DFT results

Formula, Space group, Functional, Remark, Result
PbAl2MnO6, "R3, #146", GAM, not the ground state, maximum site-projected spin moment 3.319 μ_B
Ga2Cu3Pd3, "Pmmm, #47", PET-OMat-S (machine-learned potential), -, compression modulus 144 GPa
MgGeN2, "Cm, #8", SevenNet-l3i5+D3(BJ) (machine-learned potential), -, compression modulus 152 GPa
Co3RuW2, "R-3m, #166", WC, doubtful: it includes the strain energy of another functional's geometry, formation energy from the elements 0.1 eV/atom